Computed values

1. gaseous SeMe(SMe), name: (methanethiolato)(methyl)selenium: ωB97M-V//ωB97X-D3(BJ) Se 4p share of the orbital emptied by vertical ionization 84 %, S 3p share of the orbital emptied by vertical ionization 6 %, H 1s share of the orbital emptied by vertical ionization 4 %, root-mean-square radius of the orbital emptied by vertical ionization 1.7 Å
2. gas-phase reaction BMe2(NHiPr) → BMe2 + NHiPr: a collision-limit estimate on r2SCAN-D4//PBE0-D3(BJ) (remark: not checked against measurements) log10 of an upper bound on the high-pressure rate constant in s⁻¹ (200 °C) -35.9, log10 of an upper bound on the high-pressure rate constant in s⁻¹ (300 °C) -26.0, log10 of an upper bound on the high-pressure rate constant in s⁻¹ (400 °C) -19.0
3. mono-Cl-terminated Si(111), one Cl per top-layer Si, etch step Cl2(g) → Cl (held as an anion, near the surface but with no covalent bond to it) + Cl (on its neighbour Si and the site's own Si), with the surface's Si-Si (the named bond) parted (the first reaction of Cl2 near the Si-Si back bond of (*Si)2SiCl2; once the site has reacted with 1 Cl2), surface unit cell of 1.15 nm²: HSE06-D3(BJ)//r2SCAN+rVV10 (remark: r2SCAN+rVV10 missed its lab check on barriers; an adsorbed atom starts beneath the surface; another bond may react more easily; includes the strain of a crowded layer) activation barrier (from the adsorbed state) 1.37 eV, transition-state energy (relative to the separated reactants) 1.17 eV, reverse barrier 1.06 eV, overall barrier (largest rise from any state to a later one) 1.37 eV
4. α-quartz SiO2 (space group P3221), pair made of germanium at the silicon position and phosphorus at the silicon position, charge 0, spin 1/2, about C1 symmetry, nucleus: O with 1 Si at 1.60 Å and 1 Ge at 1.78 Å, 1.78 Å from the atom with the most spin, the higher in isotropic coupling's size of 2 such: DFT-HSE06 (remark: this charge is never the stable one) net p spin on the atom (in its PAW sphere) 0.025 electrons
5. amorphous WO3 with 4.1 OH per nm² (a model of tungsten's native oxide), reaction Ru(tmm)(CO)3 → C7H5O3Ru* + H* (by C-H scission; Ru(tmm)(CO)3 = tricarbonyl(trimethylenemethane)ruthenium), 1.46 nm² cell, gas at 10 Pa: transition-state theory on ωB97M-V//r2SCAN+rVV10 (remark: r2SCAN+rVV10 missed its lab check on sticking probabilities; one patch of a glass that a learned potential made; with estimated vibrations) log10 of the rate constant of the reaction from the adsorbed state in s⁻¹ (250 °C) -6.4
6. loss of one H atom from adsorbed CH3N(CH3)CH2CHN(C)CH3 to the Al/Co-terminated CoAl(110) surface, leaving CH3N(CH2)CH2CHN(C)CH3* and H*: r2SCAN+rVV10//rev-vdW-DF2 (remark: the same calculation in rev-vdW-DF2 missed its lab check; the slab's lower magnetic state isn't used) activation barrier from the adsorbed reactant 0.53 eV
7. InGaZnO4 (amorphous, bare surface), Cl atom (in Cl5Si2; bonded to Si, and to Zn of the surface) of reacted Si2Cl6 (split into Cl5Si2 (on O and Zn) and Cl (on Ga)), surface concentration Γ = 0.86 nm⁻²: HSE06 ΔSCF on r2SCAN+rVV10 geometries (remark: its lab check passed, but had no case like this; one small patch, and a learned potential made the glass; other products may be lower) core-level Cl 2p3/2 binding energy (from the vacuum level of the adsorbate-free surface, calibrated to one measured line) 206.43 eV
8. aqueous conversion of [In(C5HF6O2)(H2O)4]²⁺ (octahedral, singlet, ligand bound by 2 carbonyl O) to [In(C5HF6O2)(H2O)6]²⁺ (square antiprismatic, singlet, ligand bound by 2 carbonyl O), balanced by liquid water; ligand, in any protonation state: hexafluoroacetylacetonate: LC-ωPBE-D3(BJ)/SMD//B3LYP-D4 with no outer waters (remark: not checked against measurements) standard Gibbs energy change at 25 °C 37.1 kJ/mol
9. α-Al2O3, pair made of germanium at the aluminum position and an oxygen monovacancy, charge -2, spin 1/2, about C1 symmetry, nucleus: O with 3 Al at 1.77 to 1.85 Å, 2.41 Å from the atom with the most spin: r2SCAN on HSE06 geometries (remark: in a test radical the isotropic part was over 25% off the all-electron value) isotropic ¹⁷O hyperfine coupling a -93.6 MHz, axial ¹⁷O hyperfine coupling b (A∥ = a + 2b) -14.2 MHz
10. aqueous cleavage of the B-N bond of B(OH)2-NHB(NH2)2 (a cluster model of boron nitride) by water (helped by H3PO4), 3 extra explicit H2O, [etchant] = 1 M, associative pathway: ωB97M-V/SMD//B3LYP-D4 (remark: this method missed its lab check; the change with temperature is unreliable) Gibbs energy barrier at 80 °C (largest rise from the reactants or any minimum reached first) 51.5 kJ/mol, log10 of the Eyring rate per bond in s⁻¹ (80 °C, 1 mol/L of etchant) 5.3, Gibbs energy barrier at 160 °C (largest rise from the reactants or any minimum reached first) 68.5 kJ/mol, log10 of the Eyring rate per bond in s⁻¹ (160 °C, 1 mol/L of etchant) 4.7
11. bare Pnma-NiSi(010) (shortest cell edge along b), Cl atom (in C2H6ClSi; bonded to Si, and to Ni of the surface) of reacted SiMe2Cl2 (split into C2H6ClSi (on Ni and Si) and Cl (on Si)), surface concentration Γ = 0.89 nm⁻²: r2SCAN ΔSCF on r2SCAN+rVV10 geometries (remark: its lab check passed, but had no case like this; the thin slab distorts; the surface is metastable, as it has a lower form; other products may be lower) core-level Cl 2p3/2 binding energy (from the Fermi level, calibrated to one measured line) 199.39 eV
12. a shorted capacitor of polar (Pca21) HfO2 (001) between Hf(0001) electrodes, 8 cation planes thick, hcp Hf strained to fit the film, abrupt single-domain model, polarization counted from cubic fluorite, planes counted from the interface that the polarization points away from: r2SCAN+rVV10 (remark: not checked against measurements; the electrode is strained by up to 5.6%) out-of-plane polar cation-anion offset in cation plane 2 0.30 Å, out-of-plane polar cation-anion offset in cation plane 3 0.31 Å, out-of-plane polar cation-anion offset in cation plane 4 0.31 Å, out-of-plane polar cation-anion offset in cation plane 5 0.31 Å, out-of-plane polar cation-anion offset in cation plane 6 0.32 Å, out-of-plane polar cation-anion offset in cation plane 7 0.32 Å
13. sinoite (Si2N2O), pair made of an oxygen-on-nitrogen antisite defect and a nitrogen monovacancy, charge +1, spin 1/2, about C1 symmetry, nucleus: Si with 1 O at 1.62 Å and 3 N at 1.71 to 1.73 Å, 3.0 Å from the atom with the most spin: r2SCAN on HSE06 geometries (remark: this charge is never the stable one; the isotropic part lacks core polarization) isotropic ²⁹Si hyperfine coupling a -20.4 MHz, axial ²⁹Si hyperfine coupling b (A∥ = a + 2b) -1.62 MHz
14. O vacancy with 2 added H atoms near the amorphous HfO2/amorphous In2O3 interface, within non-crystalline In2O3, 6.5 Å from interface no. 1: HISS (remark: one site in one model; a lower structure may be missing; the passivant doesn't stay bonded at the defect; a nearby site is lower; a lower state of another sort isn't counted; includes a wider rearrangement of the stack; an unsure charge correction; not checked against measurements) binding energy (positive if bound) relative to 2 free H atoms (Fermi level at the VBM of amorphous In2O3) 13.16 eV, binding energy (positive if bound) relative to 2 free H atoms (Fermi level at mid-gap of amorphous In2O3) 10.20 eV, binding energy (positive if bound) relative to 2 free H atoms (Fermi level at the CBM of amorphous In2O3) 7.24 eV
15. zinc-blende Ge0.5Si0.5, hydrogen at an interstitial site: DFT-HSE06 transition level above valence band (+1/-1) 0.50 eV, transition level below conduction band (+1/-1) 0.60 eV
16. amorphous Zr2Al2O7, reaction Al-O + NH3 → Al-NH2 + H-O of one molecule with one Al-O bond, at one 1.79 Å bond picked for a low product, with the attacked Al bonded to 4 O, and the leaving O to 2 Al and 1 Zr at angles of 112° and 135° to the bond: PBE0-D3(BJ) on r2SCAN+rVV10 geometries (remark: the same calculation in r2SCAN+rVV10 missed its lab check on reaction energies; a learned potential made the glass; other bonds change too; the search is unsure in glasses with a metal; the attacked bond doesn't fully break) reaction energy (from the free gas and the empty glass, negative if favourable) -0.14 eV
17. SiO2 film on the Si(001) substrate in model 3, added F atom (bonded to 1 Si at 1.61 Å; 0.1 Å into the Si from the interface) at a Si dangling bond (backed by three Si, a centre of the Pb family) with added F (charge 0; 0.5 Å into the Si from the interface) in a stack: DFT-HSE06 (remark: one small model of the interface) intrinsic-atomic-orbital (IAO) charge of F (ground state) -0.54 e
18. abstraction RuCl2(CO)3(g) + SiH3(g) → RuCl(CO)3(g) + SiH3Cl(g): ωB97X-D3(BJ) reaction entropy at 298 K and 1 bar 7.3 J/(mol K), zero-point contribution to the reaction enthalpy 6.6 kJ/mol
19. interstitial Ni in amorphous CaMgSi2O6, charge state -1, averaged over the lowest-energy site in each cell: DFT-r2SCAN (remark: a learned potential made the glass) Bader charge of Ni 0.08 e, net spin moment 1 μB
20. gas-phase ion-pair formation e⁻ + Ti(NMe2)(OH)3 → Ti(OH)3⁺ + NMe2⁻ + e⁻: ωB97M-V//ωB97X-D3(BJ) (remark: not checked against measurements) thermochemical threshold energy at 0 K 9.85 eV
21. aqueous-phase Si–Cl scission of Si(OH)3-Cl by HF, extra explicit waters: 3, etchant: 1 M, mechanism: associative, path: alternative to the lowest found: DLPNO-CCSD(T)/CBS//B3LYP-D4 plus ωB97M-V/SMD solvation (remark: this method missed its lab check) Gibbs energy barrier at 25 °C (largest rise from the reactants or any minimum reached first) 54.6 kJ/mol
22. neutral hydrolysis of the Si-O bond in the silicon oxynitride cluster model Si(NH2)(OH)2-OSiH3 in water, associative reaction in pure water with 3 more waters included explicitly: r2SCAN-D4/SMD//B3LYP-D4 (remark: this method missed its lab check; probably overstates the barrier, as another protonated group would leave first) Gibbs energy barrier at 25 °C (largest rise from the reactants or any minimum reached first) 60.8 kJ/mol, log10 of the Eyring rate per bond in s⁻¹ (25 °C, in pure water) 2.1
23. polar orthorhombic (Pca21) ZrO2 with Y on 3.12% of the cation sites, Ga on 3.12% of the cation sites and compensating vacancies on 1.56% of the O sites, stress-free, one quasi-random Zr30YGaO63 cell, uniform polarization reversal with oxygen crossing the cation planes, through Pbcm: r2SCAN+rVV10 volume per cation site (at the transition state) 33.15 Å³, theoretical band gap (at the transition state) 3.86 eV
24. one tantalum atom on an unsupported 1H-WSe2 monolayer with two neighbouring selenium vacancies on the upper side, at the saddle point for penetration through the sheet: r2SCAN+rVV10 height above the sheet's mid-plane -3.03 Å, Bader charge of Ta 0.96 e, Hirshfeld moment of Ta 2.18 μB, net spin moment 3 μB, shortest Ta-Se distance 2.44 Å, shortest Ta-W distance 2.94 Å
25. In3AlAs4 (space group P-43m), interstitial P, an ordered alloy: r2SCAN+rVV10 (remark: the spin is unsure; a lower state may be missing) unpaired electrons (charge +1) 0.0, unpaired electrons (charge 0) 1, local moment on the P atom (charge 0, in its PAW sphere) 0.20 μB
26. W2N (space group I41/amd), randomly placed W vacancies, 3.1 per 100 lattice sites, or 5% of the W sites: DFT-PBEsol density of states at the Fermi level 0.47 states/(eV atom)
27. Nb(CO)3* → Nb(CO)2* + CO* on Si-terminated NbSi2(10-12): rev-vdW-DF2 (remark: this method missed its lab check) activation barrier from the adsorbed reactant 0.28 eV
28. aqueous cleavage of the Si-O bond of Si(OH)2(O⁻)-OSiH3 (a cluster model of SiO2 in an alkali) by HF, 3 extra explicit H2O, [etchant] = 1 M, associative pathway: DLPNO-CCSD(T)/CBS//B3LYP-D4 plus ωB97M-V/SMD solvation (remark: this method missed its lab check; the change with temperature is unreliable) log10 of the Eyring rate per bond in s⁻¹ (80 °C, 1 mol/L of etchant) 6.5
29. aqueous reaction of HF2⁻ with [In(OH)3-OSi(OH)3]⁻ (a cluster representing a silicate of In) that breaks the In–O bond, plus 3 explicit H2O, etchant conc. 1 M, route beginning with attachment of the incoming group to the metal: r2SCAN-D4/SMD//B3LYP-D4 (remark: this method missed its lab check; continuum solvation is poor at so high a charge; includes the metal's uptake of water; the metal may hold too few waters; forms with a further bridge, which can be much lower, were left out) Gibbs energy of the reactant complex relative to the separated reactants (25 °C) -13.5 kJ/mol, Gibbs energy of the first transition state relative to the separated reactants (In-F forms, 25 °C) -3.8 kJ/mol, Gibbs energy of the first intermediate relative to the separated reactants (with the bond whole and a new group other than water on the metal, 25 °C) -27.8 kJ/mol, Gibbs energy of the second transition state relative to the separated reactants (In-F forms, 25 °C) -26.2 kJ/mol, Gibbs energy of the second intermediate relative to the separated reactants (with the bond whole and a new group other than water on the metal, 25 °C) -41.0 kJ/mol, Gibbs energy of the third transition state relative to the separated reactants (2 H transfers, 25 °C) -27.3 kJ/mol
30. amorphous oxide with a metal composition of In:Ga:Zn = 1:1:4, Ga atom (bonded to 4 O; 3.95 Å from the defect) at an O vacancy holding two H (charge +2; as one H on metal and a hydroxyl; the missing O was bonded to 2 Ga and 1 Zn; nearest metals Ga at 1.8 Å, Zn at 1.9 Å, Ga at 2.0 Å, Ga at 3.2 Å and Ga at 3.4 Å): DFT-r2SCAN (remark: not checked against measurements; a learned potential made the glass; without the cell's charged background, about 0.2 eV higher per unit of positive charge; with the core hole its sign may differ) initial-state Ga 1s binding-energy shift (relative to its element's mean in the defect-free film) 0.11 eV, initial-state Ga 1s binding-energy shift (relative to the same atom without the defect) -0.24 eV
31. H-passivated Ge(100)-2×1 surface made up of H–Ge–Ge–H dimers, band of the antisymmetric C-H stretch of CH3 bonded to Si (6 modes per cell) at the reacting site after the step Ge-H* + SiMe3(NMe2) → Ge-SiMe3* + HNMe2, 1.3 nm² supercell: r2SCAN+rVV10 (remark: the product may have lower forms) mean length of the stretching bonds 1.094 Å, Cartesian force constant between the bond's two atoms (along the bond) 30.0 eV/Å²
32. bare W(110), reaction Mo(CO)6 → Mo(CO)5* + CO* at a full inhibitor layer of bis(dimethylamino)dimethylsilane (bound by SiMe2(NMe2)2 → SiC4H12N* + C2H6N*; 1.3 per nm²), 1.48 nm² cell, gas at 10 Pa: transition-state theory on rev-vdW-DF2//r2SCAN+rVV10 (remark: not checked against measurements; from a constrained structure, not a true saddle; other bonds change too; the inhibitors move aside, over an unknown barrier; the rate leaves out the wait in a deeper state, so may be far too fast; the top may be a constrained point on the way into the layer; with estimated vibrations) Arrhenius activation energy of the reaction from the adsorbed state (250 °C) 0.38 eV, log10 of the rate constant of the reaction from the adsorbed state in s⁻¹ (250 °C) 6.7, log10 of the reverse rate constant in s⁻¹ (250 °C) -6.6, log10 of the reaction probability per collision (250 °C) -7.4